Computed values

4H-silicon carbide [P6_3mc], Au substitutional on Si (Au_Si), 4H polytype, charge -3, on the Si site with 4 C at 1.89 to 1.90 Å, atom: Si with 4 C at 1.79 to 1.91 Å, 3.1 Å from the defect by DFT (r2SCAN) => Bader charge of Si (ground state) 2.74 e, change in the Bader charge of Si (from the perfect crystal) 0.01 e
amorphous oxide with a metal composition of In:Ga:Zn = 4:1:1, In atom (bonded to 5 O at 2.04 to 2.54 Å), non-defective cell, melt-quench realization 7 by LAK on r²SCAN geometries (remark: such values missed their lab check, which had only other elements; a learned potential made the glass) => quadrupole coupling C_Q of ¹¹⁵In 171 MHz
amorphous In-Ga oxide (In:Ga = 1:1), O atom (bonded to 2 In and 1 Ga at 1.84 to 2.06 Å), defect-free, quenched sample 5 by LAK on r²SCAN geometries (remark: such values missed their lab check; a learned potential made the glass) => quadrupole coupling C_Q of ¹⁷O 4.71 MHz
second transition state in the aqueous cleavage of the Si-C bond of Si(OH)3-CF3 (a cluster model of a low-k film, as made or after a plasma) by HF2⁻, 3 further explicit waters, etchant at 1 mol/L, associative path; at this point: Si-C breaks and H transfer by ωB97M-V/SMD//B3LYP-D4 => Si-C Wiberg bond order (bond to the leaving group) 0.15, intrinsic atomic orbital charge on the central Si 1.94 e, intrinsic atomic orbital charge on the leaving C 0.37 e